Simulation summary

According to r2SCAN with HSE06's shift, amorphous Y18.8Zr10.8La7.6Si2.8O46.2N13.8 (remark: a learned potential made the glass) has a theoretical Tauc gap of 3.671 eV and a n at 633 nm of 2.192.
According to r2SCAN with HSE06's shift, amorphous Al34.7Hf7.1O41.9N16.3 (remark: a learned potential made the glass) has a theoretical Tauc gap of 4.449 eV and a n at 633 nm of 1.908.
According to r2SCAN with HSE06's shift, amorphous silicon-tellurium (13 at.% Si and 87 at.% Te) (remark: a learned potential made the glass; this method failed a lab check: Tauc gap, between like materials) has a theoretical Tauc gap of 0.679 eV.
At the r2SCAN with HSE06's shift level, amorphous Zr19.7Hf11.7Ti2O66.7 (remark: a learned potential made the glass) shows a theoretical Tauc gap of 4.639 eV and a n at 633 nm of 2.168.